Computed values

## K3 Mo1 Se4 (I-43m)
DFT-r2SCAN results
ΔEf: -1.05 eV/atom

## MnCrF5 (C2/c)
DFT-HSE06 results
maximum atom-resolved spin moment: 4.658 μB

## C6H8Al2O4 (P-1), pressure: 6 GPa
rVV10 results
V/N: 8.2 Å³ per atom

## Cd1 Ge2 O4 Zn1 (Cmmm)
DFT-PBEsol results
V/N: 12.0 Å³ per atom

## Fe5 Pd3 Pt2 (P2/m)
TM results
total magnetic moment per atom: 1.64 μ_B/atom

## C3 Hf3 N2 V2 (I4/mmm)
DFT-PBEsol results
minimum optical phonon frequency ω_min at the Γ point (imaginary modes negative): 95.41 cm⁻¹

## Co2 In1 (P63/mmc)
DFT-PBEsol results
total magnetic moment per atom: 0.70 μ_B/atom

## Ag2 Ge3 Hg1 Yb3 (Imm2)
LAK results
remark: doubtful: it includes the strain energy of another functional's geometry
total energy with respect to the Amm2-ordered phase: -0.157 meV per atom

## Ir8 Ni3 (C2/m)
PET-OMat-S (machine-learned potential) results
minimum optical phonon frequency ω_min at the Γ point (imaginary modes negative): 75.23 cm⁻¹

## TaMo8 (I4/mmm), at 6 GPa
DFT-PBEsol results
remark: doubtful: the k-mesh, or the interpolation on it, may be too coarse
mean density of states in a window of roughly ±0.2 eV centred on EF: 0.548 states/eV per atom

## Cd1 O4 Zn3 (R-3m), -2% (0001) biaxial strain
DFT-PBEsol results
optical absorption threshold at 10 per micron: 2.593 eV
optical reflectance for 589 nm light: 21.20 %
optical constant n at 589 nm: 2.669
absorption index k at 589 nm: 0.294
optical constant n at 193 nm: 2.177
absorption index k at 193 nm: 0.825

## Ir7Ni3 (C2/m), +0.75% biaxial strain in the (001) plane
DFT-PBEsol results
cell parameter a: 13.62 Å
length of lattice vector b: 3.778 Å
unit-cell parameter c: 5.269 Å
crystal density: 19.08 g/cm^3
mean nearest-neighbour distance: 2.609 Å
shortest Ir–X distance (X in the first shell): 2.597 Å

## B4 Pu1 Ru1 (Cmmm), ε_[010] = +1%, uniaxial
PET-OMat-S (machine-learned potential) results
remark: not the ground state
E(ε) − E(0): 1.270 meV per atom
σ_uniaxial (tensile > 0): 4.002 GPa

## Sr4GeSeBr2 (P2/m), on the lattice of Sr4GeSeI2
DFT-r2SCAN results
computed lowest direct bandgap: 0.246 eV

## As1 Bi1 Lu2 (P4/nmm)
DFT-HSE06 results
remark: doubtful: the cell is unstable against strain in DFT
c11: -169.0 GPa
c12: 276.9 GPa
c13: 30.82 GPa
c33: 74.16 GPa
c44: -9.67 GPa

## Bi2 La1 Si1 (P4/mmm), lattice parameters set to LaGeBi2 values
DFT-PBEsol results
K0: 59 GPa